Formula  Symmetry  Case  Functional  Remark  Result
orthorhombic Bi2Se3  -  at a temperature of 300 K  r2SCAN+rVV10  -  frequency below which heat is carried in 100 nm grains (50%) 29 cm-1; frequency below which heat is carried in 100 nm grains (90%) 98 cm-1
RbBe2F5  C2, no. 5  -  DFT-r2SCAN  signs depend on the cell's orientation  electrons' part of the Pockels coefficient (r43) 0.06 pm/V; electrons' part of the Pockels coefficient (r32) 0.06 pm/V; electrons' part of the Pockels coefficient (r63) -0.02 pm/V; electrons' part of the Pockels coefficient (r52) -0.02 pm/V; electrons' part of the Pockels coefficient (r12) -0.10 pm/V; electrons' part of the Pockels coefficient (r41) -0.02 pm/V
BaLaGaO4  P212121, no. 19  conduction electrons  r2SCAN with spin–orbit coupling  -  Seebeck coefficient at 600 K (doping 1e+18 per cm³) -656 μV/K; Seebeck coefficient at 600 K (doping 1e+19 per cm³) -459 μV/K; Seebeck coefficient at 600 K (doping 1e+20 per cm³) -267 μV/K; Seebeck coefficient at 600 K (doping 1e+21 per cm³) -94 μV/K
CuMgAs2O7  P21/c, no. 14  at a temperature of 300 K  DFT-r2SCAN  -  median free path (heat carriers) 28 nm; median speed (heat carriers) 3.1 km/s; median lifetime (heat carriers) 7.0 ps
Na2MgGeO4  Pc, no. 7  -  DFT-r2SCAN  -  mean phonon frequency (Na) 206 cm-1; mean phonon frequency (Mg) 366 cm-1; mean phonon frequency (Ge) 297 cm-1; mean phonon frequency (O) 448 cm-1
BaAlNbO5  C2/c, no. 15  holes  r2SCAN with spin–orbit coupling  -  Seebeck coefficient at 900 K (doping 1e+18 per cm³) 824 μV/K; Seebeck coefficient at 900 K (doping 1e+19 per cm³) 626 μV/K; Seebeck coefficient at 900 K (doping 1e+20 per cm³) 427 μV/K; Seebeck coefficient at 900 K (doping 1e+21 per cm³) 230 μV/K
CaMnSnO4  Imma  -  r2SCAN+U and HSE06  -  electronic permittivity 3.47; ionic permittivity 6.64; refractive index 1.86; birefringence 0.074; reflectance below the gap 0.091; electronic polarisability 10.3 Å³ per formula unit
ZnAs2  P21/c  electrons  HSE06 with spin–orbit coupling  -  highest power factor over relaxation time (with a coefficient of at least 100 microvolt per K, 300 K) 1.8 ×10¹⁰ W/(m K² s)
GeAs4Se7  P-3m1, no. 164  -  r2SCAN with spin–orbit coupling  The undoped crystal's own electrons and holes change the coefficient by 10 μV/K or more up to 10¹⁹ per cm³ at 600 K and up to 10²⁰ at 900 K, and the second set's often at heavier doping and lower temperature too. Those values, of which some even have their sign reversed, hang on the gap, and on giving electrons and holes the same relaxation time. r2SCAN usually makes a gap too narrow. HSE06 gives these bands a gap of 0.66 eV  undoped Seebeck coefficient (a, 300 K) -358 μV/K; undoped Seebeck coefficient (a, 600 K) -154 μV/K; undoped Seebeck coefficient (a, 900 K) -100 μV/K
Zr(AsO4)F  C2/m, no. 12  -  DFT-r2SCAN  -  formation energy -2.6 eV per atom
HfMoO4  I41/amd  -  r2SCAN+U  -  magnetisation 0.37 T
Sc2CoNiAl  Imm2  -  DFT-r2SCAN  -  root mean square Fermi speed 0.41 ×10⁶ m/s; coupling weighted logarithmic mean phonon energy 20 meV; coupling weighted root mean square phonon energy 22 meV; lambda times mean square phonon energy 200 meV²; phonon energy below which half of lambda lies 21 meV; highest phonon energy 45 meV
CdV2(P2O7)2  P-1, no. 2  -  r2SCAN+U  -  mean phonon frequency (Cd) 95 cm-1; mean phonon frequency (V) 302 cm-1; mean phonon frequency (P) 643 cm-1; mean phonon frequency (O) 524 cm-1
FeCo  Fd-3m, no. 227  at a temperature of 300 K  DFT-r2SCAN  metallic, and in good metals electrons carry most of the heat; the lattice part leaves out scattering by electrons, so may be too high  electronic thermal conductivity by Wiedemann Franz at 300 K (PBEsol) 270 W/(m K); lattice thermal conductivity 71 W/(m K); isotopically pure lattice thermal conductivity 73 W/(m K); lattice thermal conductivity in 100 nm grains 45 W/(m K); lattice thermal diffusivity 22 mm²/s; isochoric heat capacity 3.30 MJ/(m³ K); heat capacity weighted anharmonic linewidth percent of frequency 0.25
CaCuN  P42/mmc, no. 131  conduction electrons  HSE06 with spin–orbit coupling  -  Seebeck coefficient at 600 K (doping 1e+18 per cm³) -623 μV/K; Seebeck coefficient at 600 K (doping 1e+19 per cm³) -425 μV/K; Seebeck coefficient at 600 K (doping 1e+20 per cm³) -230 μV/K; Seebeck coefficient at 600 K (doping 1e+21 per cm³) -60 μV/K
CuGaOS  P21/c, no. 14  conduction electrons  r2SCAN with spin–orbit coupling  The undoped crystal's own electrons and holes change the coefficient by 10 μV/K or more up to 10¹⁸ per cm³ at 600 K and up to 10¹⁹ at 900 K, and the second set's often at heavier doping and lower temperature too. Those values hang on the gap, and on giving electrons and holes the same relaxation time. r2SCAN usually makes a gap too narrow. HSE06 gives these bands a gap of 1.33 eV  Seebeck coefficient at 900 K (doping 1e+18 per cm³) -181 μV/K; Seebeck coefficient at 900 K (doping 1e+19 per cm³) -194 μV/K; Seebeck coefficient at 900 K (doping 1e+20 per cm³) -96 μV/K